First-principles data

free-standing (011) slab of antipolar orthorhombic (Pbca) Hf0.5Zr0.5O2 with 7 cation layers, orientation given in the axes of a 10.0 × 5.2 × 5.1 Å cell, Hf planes alternating with Zr planes, both faces clean by r2SCAN+rVV10 (remark: not checked against measurements) -> γ_surf (mean of both faces) 2.06 J/m², relative energy ΔE referenced to monoclinic P21/c bulk 690.7 meV per cation, E_rel of the parent crystal (reference: bulk monoclinic P21/c) 21.6 meV per cation, magnitude of the vacuum-level offset between the two faces 0.04 eV
4H-SiC [P6_3mc], carbon–silicon divacancy (V_C–V_Si), hexagonal (h) Si site and quasicubic (k) C site, spin moment 2 μB (q = 0) and 1 μB (q = -1), metastable at q = -1 by r2SCAN + one-dimensional multiphonon theory with HSE06 coupling (remark: the spin is unsure; from an extrapolated curve; other routes probably dominate; such values missed their lab check badly, and real capture can be far faster) -> electron trapping cross-section at room temperature, direct multiphonon mechanism, trap charge 0 before capture 1.9e-18 cm²
the reaction CH2N* → HCN* + H* on Ni/Si-terminated NiSi(010) (axes b < a < c) by optB88-vdW//rev-vdW-DF2 (remark: not checked against measurements) -> energy of reaction with all species adsorbed separately 0.07 eV
tungstenite (WS2) [P6_3/mmc], Ge-on-W substitution by DD-RSH-CAM -> most positive stable charge state 0.00 e, minimum stable charge state -2 e